DFT results

- Sc3RhB2 in Cm: r²SCAN (remark: the magnetic order is undecided) total magnetic moment per atom 0.12 μB per atom
- Au4Bi2S in P21/m: r2SCAN+rVV10 density 13.34 g/cc, signed distance to the hull of all other phases (positive above) 121 meV atom⁻¹, cohesive energy of the solid 3.33 eV/atom, DOS at E$_{F}$ 0.32 per eV per atom